At the DFT (PBE) level, Y2InGaO6 (space group P-6m2) (at 12 GPa) shows an atomic volume of 13 Å³ per atom.
According to EAM (force field), TaW2 (space group Fmmm, #69) (uniaxial [100] strain of +2%) has an atomic volume of 17 Å³ per atom.
At the vdW-DF-C09 level, AlBN2 (space group P-6m2, #187) (remark: doubtful: it relaxed to a cell whose proportions differ from the given one's by over 8%) shows an atomic volume of 11 Å³ per atom.
At the PET-OMat-S (machine-learned potential) level, TiWO5 (space group I4mm) (at 10 GPa) shows an atomic volume of 16 Å³ per atom.